{"compound": "trigonal TlInN₂", "space_group": "#156", "system": "biaxial ε∥ = -1%, (101̄0) plane", "method": "DFT (PBEsol)", "energy relative to the unstrained structure [meV atom⁻¹]": 2.123, "average in-plane stress (tensile positive) [GPa]": -1.887}